ωB97M-V/SMD//B3LYP-D4 run on splitting of the Ge-H bond of the SiGe model compound Ge(SiH₃)₂(OH)-H by the F⁻ anion in water, associative pathway, 3 additional explicit waters, etchant concentration 1 mol/L (remark: this method missed its lab check; ωB97M-V's barriers for Ge and SiGe are far above those from measured etch rates) finished: Gibbs energy barrier at 25 °C (largest rise from the reactants or any minimum reached first) = 145.1 kJ/mol, log10 of the Eyring rate per bond in s⁻¹ (25 °C, 1 mol/L of etchant) = -12.6, log10 of the second-order Eyring rate constant per bond in L mol⁻¹ s⁻¹ (25 °C, dilute limit) = -12.6
LC-ωPBE-D3(BJ)/SMD//B3LYP-D4 run on aqueous oxidation of the Si-H bond of Si(NH2)3-H (a cluster model of hydrogen-rich nitride or polysilazane) by peracetic acid, 1 M etchant, +3 explicit H2O, multi-step oxidation (remark: this method missed its lab check; probably overstates the barrier, as another protonated group would leave first) finished: Gibbs energy barrier at 25 °C (largest rise from the reactants or any minimum reached first) = 69.3 kJ/mol, log10 of the Eyring rate per bond in s⁻¹ (25 °C, 1 mol/L of etchant) = 0.6
r2SCAN-D4/SMD//B3LYP-D4 run on the aqueous cleavage of the Si-Si bond of Si(OH)2-Si on an edge of a ten-atom cage cut from silicon and capped with H, as on a (100) face (a cluster model of silicon) by OH⁻, 3 further explicit waters, etchant at 1 mol/L, associative path (remark: this method missed its lab check) finished: Gibbs energy barrier at 25 °C (largest rise from the reactants or any minimum reached first) = 62.6 kJ/mol, log10 of the Eyring rate per bond in s⁻¹ (25 °C, 1 mol/L of etchant) = 1.8
ωB97M-V/C-PCM//B3LYP-D4 run on the aqueous cleavage of the Si-Si bond of SiH2(OH)-SiH2SiH3 (a cluster model of silicon) by water, 3 further explicit waters, in pure water, direct path with no adduct (remark: this method missed its lab check) finished: Gibbs energy barrier at 25 °C (largest rise from the reactants or any minimum reached first) = 102.3 kJ/mol, log10 of the Eyring rate per bond in s⁻¹ (25 °C, in pure water) = -5.1
ωB97M-V/SMD//B3LYP-D4 run on Ge–O bond cleavage in Ge(OH)₃-OSiH₃ (a cluster model of SiGe oxide) by aqueous HF₂⁻, 3 additional explicit waters, etchant concentration 1 mol/L, associative mechanism, alternative to the lowest-energy path located (remark: this method missed its lab check; the vibrations don't confirm a saddle) finished: Gibbs energy barrier at 25 °C (largest rise from the reactants or any minimum reached first) = 34.6 kJ/mol
PBE0-D3(BJ)/SMD//B3LYP-D4 run on aqueous cleavage of the Si-O bond of Si(OSi(OH)3)2F-OSi(OH)3 (a cluster model of SiO2) by HF, associative pathway, 3 additional explicit waters, etchant concentration 1 mol/L (remark: this method missed its lab check) finished: Gibbs energy barrier at 25 °C (largest rise from the reactants or any minimum reached first) = 53.5 kJ/mol, log10 of the Eyring rate per bond in s⁻¹ (25 °C, 1 mol/L of etchant) = 3.4
LC-ωPBE-D3(BJ)/SMD//B3LYP-D4 run on wet-etch step in which HF in water breaks the Si-C bond of the SiC or SiCO model cluster Si(OH)₃-CH₂SiH₃, no further explicit waters, etchant at 1 mol/L, associative path (remark: this method missed its lab check) finished: Gibbs energy barrier at 25 °C (largest rise from the reactants or any minimum reached first) = 157.7 kJ/mol, log10 of the Eyring rate per bond in s⁻¹ (25 °C, 1 mol/L of etchant) = -14.8
ωB97M-V/SMD//B3LYP-D4 run on aqueous Si-O scission with OH⁻ as the etching species (Si(OH)₃-OSiH₃ cluster for SiO₂), associative pathway, 3 additional explicit waters, etchant concentration 1 mol/L (remark: this method missed its lab check) finished: Gibbs energy barrier at 25 °C (largest rise from the reactants or any minimum reached first) = 55.4 kJ/mol, log10 of the Eyring rate per bond in s⁻¹ (25 °C, 1 mol/L of etchant) = 3.1, log10 of the second-order Eyring rate constant per bond in L mol⁻¹ s⁻¹ (25 °C, dilute limit) = 6.2
DLPNO-CCSD(T)/CBS//B3LYP-D4 plus ωB97M-V/SMD solvation run on H₂O₂ oxidation of the Si–H bond of the Si model cluster Si(SiH₃)₂(OH)–H in water, 1 M etchant, +3 explicit H2O, multi-step oxidation (remark: this method missed its lab check) finished: Gibbs energy barrier at 25 °C (largest rise from the reactants or any minimum reached first) = 126.4 kJ/mol, log10 of the Eyring rate per bond in s⁻¹ (25 °C, 1 mol/L of etchant) = -9.3
LC-ωPBE-D3(BJ)/SMD//B3LYP-D4 run on the aqueous cleavage of the Ge-Si bond of Ge(OSiH3)2(SiH3)-SiH3 (a cluster model of SiGe under its native oxide) by F⁻, 3 further explicit waters, etchant at 1 mol/L, associative path (remark: this method missed its lab check; B3LYP-D4 and ωB97M-V disagree, so the saddle may be misplaced; ωB97M-V's barriers for Ge and SiGe are far above those from measured etch rates) finished: Gibbs energy barrier at 25 °C (largest rise from the reactants or any minimum reached first) = 152.0 kJ/mol, log10 of the Eyring rate per bond in s⁻¹ (25 °C, 1 mol/L of etchant) = -13.8
DLPNO-CCSD(T)/CBS//B3LYP-D4 plus ωB97M-V/SMD solvation run on the aqueous cleavage of the Si-N bond of Si(NH2)2(OH)-N(SiH3)2 (a cluster model of silicon nitride) by water, 3 further explicit waters, in pure water, associative path (remark: this method missed its lab check; probably overstates the barrier, as another protonated group would leave first; ωB97M-V's Si-N barriers are far below those from measured etch rates) finished: Gibbs energy barrier at 25 °C (largest rise from the reactants or any minimum reached first, even off the path) = 81.0 kJ/mol, log10 of the Eyring rate per bond in s⁻¹ (25 °C, in pure water) = -1.4
ωB97M-V/C-PCM//B3LYP-D4 run on aqueous cleavage of the Ge-O bond of GeH3-OH by H2O2 (keeping its O-O bond), 3 additional explicit waters, etchant concentration 1 mol/L, associative mechanism, alternative to the lowest-energy path located (remark: this method missed its lab check; rough, as a constrained structure stands in for a saddle) finished: Gibbs energy barrier at 25 °C (largest rise from the reactants or any minimum reached first) = 94.6 kJ/mol
DLPNO-CCSD(T)/CBS//B3LYP-D4 plus ωB97M-V/SMD solvation run on aqueous cleavage of the Si-Si bond of SiH2(OH)-SiH2CH3 (a cluster model of carbon-doped silicon) by HF, associative pathway, 3 additional explicit waters, etchant concentration 1 mol/L (remark: this method missed its lab check) finished: Gibbs energy barrier at 25 °C (largest rise from the reactants or any minimum reached first) = 114.9 kJ/mol, log10 of the Eyring rate per bond in s⁻¹ (25 °C, 1 mol/L of etchant) = -7.3
PBE0-D3(BJ)/SMD//B3LYP-D4 run on splitting of Si(CH₃)(OH)₂–OSi(OH)₃ (a cluster mimicking low-k organosilica) at the Si–O bond by HF and H₃O⁺ acting together in water, 3 additional explicit water molecules, 1 M preassociated etchant, alternative associative pathway, not the lowest path found (remark: this method missed its lab check) finished: Gibbs energy barrier at 25 °C (largest rise from the reactants or any minimum reached first) = 66.7 kJ/mol
ωB97M-V/SMD//B3LYP-D4 run on the aqueous cleavage of the Si-O bond of SiH2(OSiH3)-OSiH3 (a cluster model of hydrogen silsesquioxane) by water (helped by H3PO4), 3 further explicit waters, etchant at 1 mol/L, associative path (remark: this method missed its lab check) finished: Gibbs energy barrier at 25 °C (largest rise from the reactants or any minimum reached first) = 81.5 kJ/mol, log10 of the Eyring rate per bond in s⁻¹ (25 °C, 1 mol/L of etchant) = -1.5, log10 of the second-order Eyring rate constant per bond in L mol⁻¹ s⁻¹ (25 °C, dilute limit) = -1.5
ωB97M-V/SMD//B3LYP-D4 run on the aqueous oxidation of the Ga-P bond of Ga(OH)2(H2O)-PH2 (a cluster model of GaP) by H2O2 with H3O⁺, 3 further explicit waters, etchant at 1 mol/L, its parts already together, multistep oxidation (remark: this method missed its lab check; probably too high, as this functional overestimates saddles with a long O-O bond; the metal has fewer neighbors than in many solids, so may react far more easily than its film; the metal may hold too few waters; ωB97M-V's barriers on metals are below measured ones) finished: Gibbs energy barrier at 25 °C (largest rise from the reactants or any minimum reached first) = 109.2 kJ/mol, log10 of the Eyring rate per bond in s⁻¹ (25 °C, 1 mol/L of preassociated etchant) = -6.3
r2SCAN-D4/SMD//B3LYP-D4 run on aqueous oxidation of the Si-Ge bond of Si(GeH3)(OH)2-GeH3 (a cluster model of SiGe) by peracetic acid with HF, 3 more explicit waters, c(etchant) = 1 mol/L, etchant preassembled, oxidation in multiple steps (remark: this method missed its lab check; ωB97M-V's barriers for Ge and SiGe are far above those from measured etch rates) finished: Gibbs energy barrier at 25 °C (largest rise from the reactants or any minimum reached first) = 58.3 kJ/mol, log10 of the Eyring rate per bond in s⁻¹ (25 °C, 1 mol/L of preassociated etchant) = 2.6
PBE0-D3(BJ)/SMD//B3LYP-D4 run on Ge–Ge bond-breaking reaction between water and Ge(GeH₃)(OH)₂-GeH₃ (a cluster representing germanium) under aqueous conditions with H₃PO₄ as the assisting species, 3 additional explicit water molecules, 1 M etchant, direct pathway without adduct formation (remark: this method missed its lab check; ωB97M-V's barriers for Ge and SiGe are far above those from measured etch rates) finished: Gibbs energy barrier at 25 °C (largest rise from the reactants or any minimum reached first) = 131.7 kJ/mol, log10 of the Eyring rate per bond in s⁻¹ (25 °C, 1 mol/L of etchant) = -10.3
ωB97M-V/C-PCM//B3LYP-D4 run on H₃PO₄-mediated hydrolytic cleavage of the Si–F bond of Si(OH)₃-F in water, associative pathway, 3 additional explicit waters, etchant concentration 1 mol/L (remark: this method missed its lab check) finished: Gibbs energy barrier at 25 °C (largest rise from the reactants or any minimum reached first) = 79.7 kJ/mol, log10 of the Eyring rate per bond in s⁻¹ (25 °C, 1 mol/L of etchant) = -1.2
ωB97M-V/C-PCM//B3LYP-D4 run on F⁻-mediated splitting of Ge(SiH₃)F₂-SiH₃ (SiGe model cluster) at its Ge–Si bond under aqueous conditions, 3 additional explicit waters, etchant concentration 1 mol/L, associative mechanism, alternative to the lowest-energy path located (remark: this method missed its lab check; rough, as a constrained structure stands in for a saddle; ωB97M-V's barriers for Ge and SiGe are far above those from measured etch rates) finished: Gibbs energy barrier at 25 °C (largest rise from the reactants or any minimum reached first) = 123.7 kJ/mol
PBE0-D3(BJ)/SMD//B3LYP-D4 run on aqueous-phase silicon–nitrogen bond hydrolysis assisted by HF in silicon nitride modeled as the Si(NH₂)₃-NH₂ cluster, associative pathway, 3 additional explicit waters, etchant concentration 1 mol/L (remark: this method missed its lab check; ωB97M-V's Si-N barriers are far below those from measured etch rates) finished: Gibbs energy barrier at 25 °C (largest rise from the reactants or any minimum reached first, even off the path) = 64.8 kJ/mol, log10 of the Eyring rate per bond in s⁻¹ (25 °C, 1 mol/L of etchant) = 1.4
ωB97M-V/C-PCM//B3LYP-D4 run on oxidation of the Ge–H bond in the germanium cluster model GeH(GeH₃)₂-H by HO₂⁻ in water, 1 further explicit water, etchant at 1 mol/L, one-step oxidation (remark: this method missed its lab check; probably too high, as this functional overestimates saddles with a long O-O bond; with so few waters the separated reactants lie too high, so the etchant seems too reactive; ωB97M-V's barriers for Ge and SiGe are far above those from measured etch rates) finished: Gibbs energy barrier at 25 °C (largest rise from the reactants or any minimum reached first) = 130.6 kJ/mol, log10 of the Eyring rate per bond in s⁻¹ (25 °C, 1 mol/L of etchant) = -10.1
PBE0-D3(BJ)/SMD//B3LYP-D4 run on HF-induced Si-Br cleavage in Si(SiH₃)₃-Br (halogen-etched Si cluster model, aqueous), associative pathway, 2 additional explicit waters, etchant concentration 1 mol/L (remark: this method missed its lab check) finished: Gibbs energy barrier at 25 °C (largest rise from the reactants or any minimum reached first) = 54.9 kJ/mol, log10 of the Eyring rate per bond in s⁻¹ (25 °C, 1 mol/L of etchant) = 3.2
r2SCAN-D4/SMD//B3LYP-D4 run on aqueous cleavage of the Si-O bond of SiF2-O in the ring SiF2O(SiH2O)3 (a cluster model of SiO2) by acid hydrolysis with H3O⁺, associative pathway, 3 additional explicit waters, etchant concentration 1 mol/L (remark: this method missed its lab check; probably too high, as the hydronium must stay beside the bond) finished: Gibbs energy barrier at 25 °C (largest rise from the reactants or any minimum reached first) = 76.1 kJ/mol, log10 of the Eyring rate per bond in s⁻¹ (25 °C, 1 mol/L of etchant) = -0.5